Calculated properties

## NiAs-type CrTe [P63/mmc], (10-10) surface, 14.3 Å film
GGA-PBE results
mean nearest-neighbour (NN) spacing: 2.837 Å
separation of the film's two opposite outermost atomic planes: 13.16 Å
shortest interatomic distance d_min: 2.829 Å

## (010) Nb2WVO8 surface [#35], t_film = 3.4 Å
GGA-PBEsol results
remark: not the ground state
mean nearest-neighbour (NN) spacing: 1.936 Å
separation of the film's two opposite outermost atomic planes: 2.544 Å
shortest interatomic distance d_min: 1.896 Å

## L11 NiCu [R-3m], (10-10) surface, 4.3 Å film
GGA-PBEsol results
mean nearest-neighbour (NN) spacing: 2.367 Å
separation of the film's two opposite outermost atomic planes: 3.300 Å
shortest interatomic distance d_min: 2.338 Å

## (010) TiVSi4 surface [#38], t_film = 5.2 Å
GGA-PBEsol results
mean nearest-neighbour (NN) spacing: 2.465 Å
separation of the film's two opposite outermost atomic planes: 3.805 Å
shortest interatomic distance d_min: 2.391 Å

## CuSnO2 [#99], atomically thin sheet, layer count 4
rev-vdW-DF2 results
mean nearest-neighbour (NN) spacing: 2.024 Å
thickness d from the bottommost to the topmost atom: 14.76 Å
mean interlayer distance: 4.403 Å

## PdTa2S3TeSe2, atomically thin sheet
GGA-PBE results
mean nearest-neighbour (NN) spacing: 2.480 Å
thickness d from the bottommost to the topmost atom: 4.056 Å
length of lattice vector a: 3.341 Å
b-axis length: 18.73 Å
avg. distance from Se to its 3 NNs: 2.640 Å
avg. distance from Te to its 3 NNs: 2.786 Å

## CrFe2Al [Fm-3m], (110) surface, 5.9 Å film
GGA-PBEsol results
remark: doubtful
mean nearest-neighbour (NN) spacing: 2.392 Å
separation of the film's two opposite outermost atomic planes: 4.546 Å
shortest interatomic distance d_min: 2.367 Å

## (110) MoRu2Al surface [#225], t_film = 8.6 Å
GGA-PBEsol results
mean nearest-neighbour (NN) spacing: 2.533 Å
separation of the film's two opposite outermost atomic planes: 6.814 Å
shortest interatomic distance d_min: 2.472 Å